According to DFT (PBEsol), La₂Pt₃AgSi₄ [P4̄m2] has a bulk modulus K of 147 GPa. According to MACE-MPA-0 (machine-learned potential), V2Co [I4/mcm] has a bulk modulus K of 170 GPa. According to DFT (PBEsol), YGaF₆ [Fm3̄m] has a bulk modulus K of 95 GPa. According to PET-OMAD-S (machine-learned potential), CdBe2Se3 [Cc] has a bulk modulus K of 65 GPa.